Calculated properties

r2SCAN predicts that tetragonal Al₂NiO₄ in I4₁/amd has a density of states within about 0.4 eV of the Fermi level of 0.125 states/eV per atom, a spin polarisation near the Fermi level of -100 % and a largest spin moment on one atom of 1.642 μB.
rVV10 gives a nanosheet of hexagonal MoTe₂ in P-6m2 (2 layers) a cleavage energy of 0.3 J/m².
r2SCAN+D3(BJ) gives a sheet of PbCdBr2I2 in C2/m (3 layers) (remark: doubtful) a hole mass (harmonic mean over directions) of 0.728 m_e.
r2SCAN+rVV10 predicts that Sn-site Pb (Pb_Sn) in α-OSn (1 in 16) has a lattice constant a of 3.804 Å, a lattice constant c of 4.792 Å, a mean distance from the doped site to its 4 nearest neighbours of 2.361 Å and a change in volume per atom of 1.183 %.
SevenNet-0 (machine-learned potential) predicts that a (110)-oriented tetragonal AuC₂Na surface in P4/mmm (5.3 Å film) has a surface energy of 0.1 J/m².
WC gives the (110) surface of AgIn4 in I4/mmm (4.6 Å film) a surface energy of 0.6 J/m².
HSE06 gives GaSb a calculated band gap of 0.8 eV. When it is measured, the band gap is 0.73 eV (zinc blende, 300 K, direct).
r2SCAN gives a (010)-oriented slab of Pb₃Se₅Sn₂ (about 9 Å thick ({100} on the underlying cubic axes), with Zn for the outermost Sn) an ionization potential of 4.6 eV.
HSE06 predicts that Ga-site Pb (Pb_Ga) in cubic Cr₆GaGe in Pm-3 (1 in 4) has a density of states within about 0.4 eV of the Fermi level of 0.573 states/eV per atom.
PBEsol predicts that trigonal Cl₆GeScTl in P312 has a hole mass (harmonic mean over directions) of 2.748 m_e, a shear modulus (Hill average) of 6.10 GPa, a Young's modulus (Hill average) of 16.50 GPa, an elastic constant C11 of 36.44 GPa and an elastic constant C12 of 24.72 GPa.
GFN1-xTB (tight binding) predicts that trigonal InS₆Ti₃ in P-3m1 has a density of states within about 0.4 eV of the Fermi level of 1.703 states/eV per atom.
PBEsol predicts that monoclinic AgCo₄Nb₂Ti in C2/m has a density of states within about 0.4 eV of the Fermi level of 0.863 states/eV per atom, a spin polarisation near the Fermi level of 11.76 %, a largest spin moment on one atom of 0.919 μB and an energy of mixing from Ti3Co4Ag and Nb3Co4Ag in the R-3m structure of -11.85 meV/atom.
PBEsol gives a (101)-oriented tetragonal AlAu₂La₂ surface in P4/mbm (10.8 Å film) a density of states within about 0.2 eV of the Fermi level of 0.741 states/eV per atom.
HSE06 predicts that N substituting for O (next to 1 Ge and 2 Zr) in Zr2TiGeO8 in Cmmm (1 in 32) has a calculated widest gap near the Fermi level of 2.555 eV, a calculated gap between filled and empty levels of 2.555 eV, a net spin moment of the cell of 1 μB and a largest spin moment on one atom of 0.670 μB.
WC predicts that Ni7Al3 in C2/m (remark: doubtful: it includes the strain energy of another functional's geometry) has a formation energy of -0.5 eV per atom.
LDA gives the (010) surface of Mg2CdSe3 in Cc (6.3 Å film) (remark: doubtful: it includes the strain energy of another functional's geometry) a surface energy of 0.6 J/m².
r2SCAN gives the (101) surface of ScZr4Co5 in P4/mmm (9.2 Å film) a work function of 3.7 eV.
HSE12 predicts that a (001)-oriented orthorhombic La₂Sb surface in Pnma (15.7 Å film) has a density of states within about 0.2 eV of the Fermi level of 0.794 states/eV per atom.
HSE06 predicts that a (11-20)-oriented trigonal AuBiCuIn surface in P3m1 (4.3 Å film) (remark: doubtful: it includes the strain energy of another functional's geometry) has a surface energy of 0.7 J/m².
LDA gives trigonal AlAs₃Ga₂ in P31m (remark: doubtful: it includes the strain energy of another functional's geometry) a formation energy of -0.4 eV per atom.
MS-B86bl predicts that a nanosheet of monoclinic HfSSe₃Sn in Pm (2 layers) (remark: doubtful) has a work function of 5.9 eV.
HSE06 gives a (110)-oriented slab of AgHfZr₂ (about 9 Å thick) a calculated band gap of 0.0 eV.
PBEsol gives tetragonal Co₂Ni₃ in I4/mmm (remark: doubtful: it relaxed to a cell whose proportions differ from the given one's by over 8%) a transverse speed of sound in a polycrystal of 3.610 km/s and an elastic Debye temperature of 548.8 K.
PET-OMat-S (machine-learned potential) gives orthorhombic IrMo₈Ni₂Pt₄Ru in Imm2 a bulk modulus of 255 GPa.
PBEsol predicts that monoclinic FeMn₇Ni₂Pd₆ in C2 (remark: not the ground state; doubtful: the cell and its end members may not have kept one structure) has an energy of mixing from Mn4Pd3Ni and Fe4Pd3Ni in the I4/mmm structure of 18.60 meV/atom.
HSE06 gives a neutral P-on-Rh antisite (P_Rh) (14-fold site) in tetragonal P₂Rh₅Sc₂ in P4/mmm (36-atom cell, from the pure elements) (remark: doubtful: it includes the strain energy of another functional's geometry) a formation energy of 0.0 eV.
r2SCAN predicts that Ni-site Fe (Fe_Ni) (4-fold site) in polydymite (Ni₃S₄) (8.33% Fe) has a density of states within about 0.4 eV of the Fermi level of 0.543 states/eV per atom.
r2SCAN gives trigonal LaO₆PtSb in P312 a calculated band gap of 2.8 eV.
r2SCAN gives a (100)-oriented monoclinic Al₄CoNi₂ surface in C2/m (8.7 Å film) a surface energy of 1.7 J/m².
r2SCAN predicts that Ga-site In (In_Ga) in tetragonal CaGaZn₃ in I4mm (1 in 5) has a density of states within about 0.4 eV of the Fermi level of 0.381 states/eV per atom.
PBEsol predicts that cubic CoMgRuSi in F-43m has a density of states within about 0.2 eV of the Fermi level of 0.585 states/eV per atom, a mean Fermi velocity of 4.292 10⁵ m/s, a shear modulus (Hill average) of 95.41 GPa, a Young's modulus (Hill average) of 246.3 GPa, an elastic constant C11 of 333.2 GPa and an elastic constant C12 of 127.8 GPa.
PBEsol gives Ga-site Hg (Hg_Ga) in tetragonal Al₂GaP₂Sb in I-4m2 (1 in 5) a substitution energy of 1.2 eV.